Within r2SCAN+rVV10 on rev-vdW-DF2 geometries, an ordered monolayer of the phosphonic acid C6H6F9O3P (R-PO(OH)2 → RPO3H* + ½ H2, R = 1H,1H,2H,2H-perfluorohexyl) on Ag(111) (clean surface) (2.32 molecules per nm², 1 per cell) (remark: not checked against measurements) is found to have an energy of reaction per attached molecule starting from the unfunctionalised substrate and the gas (negative if downhill) of -1.79 eV and a WF of the uncoated surface of 4.53 eV.
gaseous GeCl2(CO) (name: carbonyldichlorogermanium) was studied in CCSD(T)//ωB97X-D3(BJ) (remark: not checked against measurements), where its adiabatic electron affinity for forming the anion as weakly bound fragments equals 1.44 eV and its vertical electron detachment energy of the weakly bound anionic fragment complex equals 1.74 eV.
Within rev-vdW-DF2, the reaction SiH3CH3* → SiH2CH3* + H* on Si-terminated Mo3Si(110) precovered with 5.9 I per nm² (1.35 nm² cell) (remark: this method missed its lab check on clean surfaces' barriers; the layer rearranges into a higher form than its reference, and a lower one may exist; getting through the layer probably has a higher barrier; it binds differently on the clean surface) is found to have a change in transition-state energy from the clean surface, with both energies relative to the gas of 1.33 eV.
Within r2SCAN molecular dynamics, the O knock-on in SiO$_2$ (α-quartz structure, bonded to 2 Si, 180-atom cell at 0 K, kicked about 3° off [10-10], 28° from pointing at a bonded neighbour, on a line that passes 0.8 Å from the Si atom 1.4 Å ahead, one trajectory after a recoil of 35.7 eV) is found to have a PKA displacement at t = 313.4 fs of 2.56 Å.
The H interstitial in cubic ordered Ga$_{0.875}$Al$_{0.125}$As (F$\bar{4}$3m, No. 216) (an ordered alloy) was studied in r2SCAN with HSE06 band edges (remark: a lower state may be missing; spin-orbit coupling matters here, and is left out), where its (+1/-1) thermodynamic transition level above the valence band edge equals 0.80 eV and its (+1/-1) thermodynamic transition level below the conduction band edge equals 0.68 eV.
Within r2SCAN+rVV10, an O atom (bonded to C, and to Hf of the surface) of intact adsorbed dicobalt hexacarbonyl tert-butylacetylene on F-terminated m-HfO$_2$($\bar{1}$11) (18.3 F nm⁻²) (coverage 0.76 per nm²) (remark: the surface is metastable, as it has a lower form; a bond of the surface opens) is found to have a length of the O–C bond of 1.17 Å, a length of the O-Hf bond to the substrate of 2.42 Å and a vertical offset Δz from the highest non-H atom of the pre-adsorption surface of 0.1 Å.
A recoiling N atom in BN (F-43m) (bonded to 4 B, 184-atom cell at 0 K, kicked along [-0.08 -1 -0.75], 33° from pointing at a bonded neighbour, on a line that passes 0.4 Å from the N atom 2.5 Å ahead, one trajectory after a recoil of 32.6 eV) was studied in r2SCAN molecular dynamics, where its PE at 2.66 fs, referenced to the perfect lattice equals 6.48 eV, its PE at 3.75 fs, referenced to the perfect lattice equals 11.31 eV, its PE at 5.54 fs, referenced to the perfect lattice equals 13.73 eV, its PE at 7.7 fs, referenced to the perfect lattice equals 15.27 eV, its PE at 12.05 fs, referenced to the perfect lattice equals 22.13 eV and its PE at 18.26 fs, referenced to the perfect lattice equals 23.97 eV.
Within DD-r2SCAN, C incorporated on the O sublattice in m-ZrO$_2$ (on the O site with 3 Zr neighbours at a mean 2.09 Å, net spin 2 μB at charge +2 and 1 μB at charge +1, in a metastable form at charge +2) (remark: one charge is never the lowest (negative U); the host also self-traps holes; such values missed their lab check) is found to have a vertical photoluminescence energy for hole capture at charge +1 of 2.15 eV and a vertical optical ionization energy, hole to the valence band, initial charge state +2 of 4.16 eV.
The band of the rock of CH3 bonded to Si (the 3rd highest in wavenumber of 3 such; one mode per cell) at the reacting site after the step O-H* + O-SiMe2(NMe2)* → (O)2SiMe2* + HNMe2 (earlier: SiMe2(NMe2)2 binds at O-H and loses NMe2 as HNMe2) on hydroxylated (0001) surface of α-Al$_2$O$_3$ at a bridging OH coverage of 15.3 nm⁻² (1.4 nm² cell) was studied in r2SCAN+rVV10 (remark: not checked against measurements; the product may have lower forms), where its IR intensity per cell with the field normal to the surface equals 0.1 km/mol.
Within r2SCAN on r2SCAN+rVV10 geometries, a C atom (bonded to H and 2 C, and to Si of the surface; C-C 1.48 Å, C-surface Si 1.91 Å) of adsorbed MgCp2 (with a ligand detached from its metal) on clean β-Si$_3$N$_4$(0001) surface (coverage 0.67 per nm²) (remark: the surface is metastable, as it has a lower form; partly dissociated, with a bond stretched by over 18%; at best metastable, as a reacted form is lower) is found to have a ground-state QTAIM charge of C of -0.67 e, a Bader charge of C with the core hole (hole charge included) of -1.42 e and a ΔN$_{Bader}$ of the adsorbate (core-hole state minus ground state, overestimates charge transfer) of 0.23.
An O atom (bonded to 2 In and 1 Ga; 3.11 Å from the defect) at an O vacancy (charge +2; the missing O was bonded to 1 In and 2 Ga; nearest metals In at 2.2 Å, Ga at 2.4 Å, Ga at 3.2 Å, In at 3.7 Å and Ga at 3.8 Å) in amorphous In-Ga-Zn oxide (In:Ga:Zn = 3:2:1) was studied in HSE06 on r2SCAN geometries (remark: such values missed their lab check; a learned potential made the glass), where its C_Q(¹⁷O) equals 3.69 MHz.
the reaction Co(tmeda)* → Co* + tmeda* on Co/Si-terminated CoSi2(110) (tmeda: tetramethylethylenediamine) was studied in r2SCAN+rVV10//rev-vdW-DF2 (remark: the same calculation in rev-vdW-DF2 missed its lab check; the saddle is mainly another motion than the bond's breaking), where its reaction barrier measured from the adsorbed reactant equals 0.49 eV.
Within HSE06 on r2SCAN geometries, an O atom (bonded to 3 Ga at 1.84 to 1.96 Å) (the lower in coupling of 2 such) in Ga$_2$O$_3$ in the amorphous state (defect-free, quenched sample 6) (remark: such values missed their lab check; a learned potential made the glass) is found to have a C_Q(¹⁷O) of 5.97 MHz.
Within optB88-vdW//rev-vdW-DF2, *HCHO → *CH$_2$ + *O on CO*-precovered Mo(110), 12.5 CO* nm⁻² (1.12 nm² cell) (remark: the same calculation in rev-vdW-DF2 missed its lab check on clean surfaces' barriers) is found to have a reaction barrier measured from the adsorbed reactant of 0.96 eV, a reverse activation energy relative to the separately adsorbed products of 2.08 eV and a change in transition-state energy from the clean surface, with both energies relative to the gas of 2.09 eV.
Cu incorporated on the Zn sublattice in sphalerite ZnTe (net spin 1 μB at charge 0 and 0 μB at charge -1) was studied in HSE06, where its acceptor ionization energy (0/-1) equals 0.20 eV and its (0/-1) thermodynamic transition level below the conduction band edge equals 2.04 eV. Experimentally, ZnTe (F-43m) has a defect level above the valence band of 150 meV, or 0.15 eV (for Cu, acceptor) and a defect level above the valence band of 148 meV (for Cu, acceptor).
Ba incorporated on the Ga sublattice in rhombohedral ZnInGaO$_4$ (R3m, No. 160) was studied in HSE06 (remark: the carriers may be the host's own; a charge may not be stable; the host's gap may be too narrow; not checked against measurements), where its (+1/0) thermodynamic transition level above the valence band edge equals 0.43 eV and its donor ionization energy (+1/0) equals 2.63 eV.